clean (100) surface of TiN, reaction [C7H8N]* + MoO2Cl2 → Cl* + [C7H8N]MoO2Cl at a full inhibitor layer of p-toluidine (bound by toluidine → C7H8N* + ½ H2; 5.6 per nm²), less one molecule per cell,, 1.78 nm² cell; rev-vdW-DF2//r2SCAN+rVV10 (remark: not checked against measurements; from a constrained structure, not a true saddle; the top may be a constrained point on the way into the layer); ΔE‡ relative to the separated reactants: 1.52 eV
W(110) (clean surface), reaction [C4H9S]* + HfCp2Cl2 → Cl* + [C4H9S]Hf(C5H5)2Cl (HfCp2Cl2 = dichlorobis(cyclopentadienyl)hafnium) at a full inhibitor layer of butanethiol (bound by BuSH → C4H9S* + ½ H2; 6.1 per nm²), 1.48 nm² cell; optB88-vdW//r2SCAN+rVV10 (remark: not checked against measurements; an inhibitor lifts off the surface, over an unknown barrier; from a constrained structure, not a true saddle); ΔE‡ relative to the separated reactants: 5.56 eV; E<sub>a</sub> from the adsorbed state: 6.08 eV
amorphous HfO2 with 6.7 F per nm², reaction MoCl5 → MoCl4* + Cl* at a full inhibitor layer of (dimethylamino)trimethylsilane (bound by SiMe3(NMe2) + F* → C2H6N* + SiC3H9F; 2.5 per nm²), 1.19 nm² cell; optB88-vdW//r2SCAN+rVV10 (remark: not checked against measurements; one patch of a glass that a learned potential made; the slab has a lower form); ΔE‡ relative to the separated reactants: -0.18 eV; E<sub>a</sub> from the adsorbed state: 0.89 eV; E<sub>TS</sub>(inhibited) − E<sub>TS</sub>(uninhibited), each at its best site: 1.31 eV
Ru(0001) (clean surface), reaction [C8H18O3P]* + Ru(tmm)(CO)3 → [C8H18O3P]Ru(tmm)(CO)2* + CO (Ru(tmm)(CO)3 = tricarbonyl(trimethylenemethane)ruthenium) at a full inhibitor layer of octylphosphonic acid (bound by OctPO3H2 → PC8H18O3* + ½ H2; 5.7 per nm²), less one molecule per cell,, 1.57 nm² cell; optB88-vdW//r2SCAN+rVV10 (remark: not checked against measurements; from a constrained structure, not a true saddle; the reference layer relaxed to a lower form); ΔE‡ relative to the separated reactants: 3.99 eV; E<sub>a</sub> from the adsorbed state: 4.83 eV
Cu(111) (clean surface), reaction Ru(tmm)(CO)3 → Ru(tmm)(CO)2* + CO* (Ru(tmm)(CO)3 = tricarbonyl(trimethylenemethane)ruthenium) at a full inhibitor layer of imidazole (bound by imidazole → C3H3N2* + ½ H2; 6.1 per nm²), 1.48 nm² cell; optB88-vdW//r2SCAN+rVV10 (remark: not checked against measurements; a higher saddle may lie on the way; a surface atom is drawn up, over an unknown barrier; from a constrained structure, not a true saddle); ΔE‡ relative to the separated reactants: 1.96 eV; E<sub>a</sub> from the adsorbed state: 2.52 eV; E<sub>TS</sub>(inhibited) − E<sub>TS</sub>(uninhibited), each at its best site: 2.00 eV
SiOCH, modeled as methylated amorphous SiO<sub>2</sub> with 2.8 Si-CH<sub>3</sub> and 1.4 OH per nm², reaction O-[C3H9Si]* + AlH3(NMe3) → O-AlH2(NMe3)* + [C3H9Si]H (AlH3(NMe3) = trihydrido(trimethylamine)aluminium) at a full inhibitor layer of (dimethylamino)trimethylsilane (bound by SiMe3(NMe2) + H* → SiC3H9* + C2H7N; 0.7 per nm²), 1.45 nm² cell; HSE06-D3(BJ)//r2SCAN+rVV10 (remark: not checked against measurements; an unconfirmed saddle; one patch of a glass that a learned potential made; the slab may have a lower form); ΔE‡ relative to the separated reactants: 0.23 eV; E<sub>a</sub> from the adsorbed state: 0.82 eV